{"formula": "VPt", "sg": "P4/mmm", "xc": "DFT (PBEsol)", "ρλ figure of merit for basal-plane transport [10⁻¹⁶ Ω m²]": 7.761, "bulk resistivity × MFP, c direction [10⁻¹⁶ Ω m²]": 9.945}
{"formula": "MgBa3O", "sg": "Pm-3m, no. 221", "xc": "DFT (PBEsol)", "remark": "without LO-TO splitting", "highest phonon wavenumber at q = 0 (without LO–TO splitting) [cm⁻¹]": 138}
{"formula": "AlGa2CuLa", "sg": "I-4m2, no. 119", "case": "lattice parameters set to LaAgGa2Al values", "xc": "DFT (PBEsol)", "bulk resistivity × MFP, c direction [10⁻¹⁶ Ω m²]": 25.27}
{"formula": "Hf2InO", "sg": "R3m", "xc": "r²SCAN+rVV10", "volume [Å^3/atom]": 16.5}
{"formula": "NiRh5", "sg": "P4/mmm, no. 123", "case": "uniaxial [001] strain of +2%, laterally clamped", "xc": "DFT (r2SCAN)", "electronic density of states near the Fermi level (within about 0.2 eV) [states/eV per atom]": 1.413, "energy relative to the unstrained structure [meV/atom]": 6.403, "longitudinal stress in uniaxial tension (+) or compression (−) [GPa]": 7.345}
{"formula": "HgZn3Sr4As4", "sg": "P1, no. 1", "xc": "DFT (r2SCAN)", "direction-averaged hole mass m_h (harmonic mean) [mₑ]": 0.712}
{"formula": "TaCs2F4", "sg": "Fmmm, no. 69", "xc": "LDA+U", "electronic density of states near the Fermi level (within about 0.4 eV) [states/eV per atom]": 0.773}
{"formula": "SnCaO2", "sg": "Pmmn, no. 59", "xc": "WC", "direction-averaged hole mass m_h (harmonic mean) [mₑ]": 0.819}
{"formula": "Zr2TiCo6Sn3", "sg": "Immm", "xc": "DFT-LDA", "remark": "doubtful: it includes the strain energy of another functional's geometry", "E_form [eV atom⁻¹]": -0.37}
{"formula": "MnCrNb2", "sg": "Fm-3m, no. 225", "xc": "SCAN", "volume [Å^3/atom]": 14.5}
{"formula": "LaTeF", "sg": "P4/nmm", "xc": "DFT-LDA", "lowest ω_opt(Γ) (< 0 if imaginary) [cm⁻¹]": 76.17}
{"formula": "ZrHf2CN2", "sg": "I4/mmm, no. 139", "xc": "DFT (PBEsol)", "electrical resistivity at 300 K [uOhm cm]": 12.2}